Calculated properties

When intermetallic ScAuAl [P-62m, #189] is calculated with r²SCAN, the perceptual lightness L* is 78, the CIELAB a* is -1, the CIELAB yellow-blue coordinate b* is 2 and the C* value in CIELAB color space is 3.
We ran r2SCAN+rVV10 on K2SnGeBr6 [R3] and found that its formation energy is -1.2 eV/atom.
When potassium zinc manganese chloride (K2ZnMnCl6) [R-3, #148] is calculated with r2SCAN+U, the formation energy is -1.8 eV/atom.
We ran r²SCAN on intermetallic Pd4Cu5 [I4/mmm, #139] and found that its ε2 at 3 eV excluding the intraband (Drude) term is 10 and its ε2 at 5 eV excluding the intraband (Drude) term is 6.1.
We ran r²SCAN on NbNiGa [P-6m2] and found that its Ni quadrupolar coupling magnitude is 18.0 MHz, its highest Ni NQR frequency is 8.99 MHz, its Vzz at the Ga nucleus is 8.02 ×10²¹ V/m², its ηQ(Ga) is 0.00, its Ga quadrupolar coupling magnitude is 33.1 MHz and its highest Ga NQR frequency is 16.6 MHz.
We ran r2SCAN+U on potassium zinc manganese fluoride (K2ZnMnF6) [Fm-3m, #225] and found that its calculated minimum direct band gap is 3.48 eV.
We ran r2SCAN+U on potassium magnesium iron chloride (K2MgFeCl6) [C2/m, #12] and found that its closest Fe–Cl contact distance is 2.43 angstrom, its closest Mg–Cl contact distance is 2.48 angstrom and its closest K–Cl contact distance is 3.18 angstrom.
We ran r2SCAN+rVV10 shifted to the HSE06 gap on Au2RbSbSe4 [I222, #23] and found that its RI (long-wavelength limit) is 2.66, its electronic dielectric constant is 7.05, its index of refraction n for 589 nm light is 3.15, its static electronic birefringence is 0.315, its double refraction for 589 nm light is 0.488 and its threshold energy for direct absorption of 1 per micrometer is 1.90 eV.
When KAlS4 [P-1] is calculated with HSE, the calculated minimum direct band gap is 3.03 eV and the calculated Eg (with SOC) is 2.79 eV.
We ran r²SCAN on LiBi3S5 [C2/m] and found that its formation energy is -0.6 eV/atom.
When potassium lutetium iridium oxide (K2LuIrO6) [Fm-3m, #225] is calculated with r²SCAN, the ε2 at 0.5 eV excluding the intraband (Drude) term is 1.7, the ε2 at 0.75 eV excluding the intraband (Drude) term is 27, the ε2 at 1 eV excluding the intraband (Drude) term is 4.3, the ε2 at 1.25 eV excluding the intraband (Drude) term is 1.1, the ε2 at 1.5 eV excluding the intraband (Drude) term is 1.7 and the ε2 at 2 eV excluding the intraband (Drude) term is 10.
When yttrium nickel aluminum oxide (Y2NiAlO6) [P2_1/c, #14] is calculated with r2SCAN+U, the incompressibility is 189 GPa.